Computed values

formula & symmetry & theory & formation energy from the elements [eV per atom] \\
\hline
Cs1 Tc3 Te3 & Immm & r²SCAN+rVV10 & -0.16 \\
Fe1 O2 & P4$_{2}$/mnm & DFT (r2SCAN) & -1.42 \\
I1 Mo1 S1 & F$\bar{4}$3m & DFT (r2SCAN) & -0.73 \\
NaCuPd2O4 & P42/mmc & DFT (r2SCAN) & -0.93 \\
Ga2 K2 Te3 & C2/m & r²SCAN+rVV10 & -0.85 \\
Ca4P2O & I4/mmm & DFT-PBE & -1.69 \\
Al1 Mg1 Y1 & P$\bar{6}$2m & DFT (r2SCAN) & -0.36 \\
CoFeSc2O6 & R3 & DFT-PBE & -2.26 \\